Simulation summary

formula & system & functional & remark & result \\
\hline
gas-phase dissociative electron attachment e⁻ + NHtBu → NtBu + H⁻ & parent molecule: tert-butylaminyl radical & r²SCAN-D4//ωB97X-D3(BJ) & not checked against measurements & 0 K thermochemical threshold energy 2.90 eV \\
a-InGaZnO4 (cooling rate 270 K/ps) & O atom (bonded to 1 Ga and 2 Zn at 1.84 to 1.92 Å), defect-free, quenched sample 2 & HSE06 on r²SCAN geometries & such values missed their lab check; a learned potential made the glass & C_Q (e²qQ/h) of ¹⁷O 5.08 MHz \\
gaseous Ge(O)Me2⁺ & doublet, cation of: dimethyloxogermanium & ωB97X-D3(BJ) & - & interatomic distance d(Ge-O) 1.737 Å; central atom–ligand distance d(Ge–C) 1.909 Å; C–Ge–C angle 133 °; minimum C-Ge-O angle 113 °; largest C–Ge–O bond angle 114 ° \\
H:InP(001)-2×2 & neutral Te atom on P's site, one H on each dimer, 1.39 nm² cell & RPBE//r²SCAN+rVV10 & r2SCAN+rVV10 missed its lab check; includes a rearrangement of the surface & segregation energy from the ninth atomic layer to the top atomic layer (a covered site) (negative if favourable) 0.10 eV \\